With r2SCAN, we obtain for a (001) slab of tetragonal NaZr2Ta4Bi2 intermetallic (space group No. 139) a surface energy σ of 0.41 J/m².

With r2SCAN, we obtain for the (0001) surface of TiV2ZnC2 (space group P63/mmc) a surface energy σ of 1.80 J/m².

Calculations on γ-InSe (space group R3m) with HSE06 yield a calculated band gap of 1.15 eV. In the lab, InSe (R3m) shows a band gap of 1.26 eV (γ, single crystal, 300 K, direct).

With r2SCAN, we obtain for cubic Ba2TiNbO6 (barium titanium niobium oxide) (space group No. 225) a G of 108 GPa and an elastic modulus (E) of 271 GPa.

Calculations on a (10-1) slab of triclinic Pb6La2HfSn2Te13 (space group No. 2) with r2SCAN+rVV10 yield a surface energy σ of 0.39 J/m².

Calculations on orthorhombic RuPdGa2 intermetallic (space group No. 51) with r2SCAN yield a density of 10.32 g/cm3, an E_compound − E_competing phases of 44 meV atom⁻¹, a cohesive energy (E_coh) of 4.51 eV per atom and a DOS at EF of 0.34 per eV per atom.

With HSE06, we obtain for orthorhombic PdSnS (palladium tin sulfide) (space group No. 29) a calculated Eg^dir of 0.62 eV and a calculated fundamental gap including spin–orbit effects of 0.33 eV.

With r2SCAN, we obtain for MgZn2-type ThTc2 an average volume per atom of 19.3 Å³ per atom.